Formula	Space group	Case	Theory	Remark	E_form [eV]
InTi₃	No. 223	neutral V_Ti center, 32-atom cell, In-rich	PET-MAD-S 1.6 (machine-learned potential)	-	1.75
Ag₃InSe₄Ti	No. 215	neutral Ag_Ti center, 36-atom cell, from the pure elements	PBEsol	-	4.21
AlIn₃N₈Sc₄	No. 6	neutral V_N center (next to 2 Al, 3 In and 1 Sc), 32-atom cell, from the pure elements	r2SCAN	-	2.58
BaIr₂O₆	No. 162	neutral V_Ir center, 27-atom cell, from the pure elements	r2SCAN	doubtful	4.46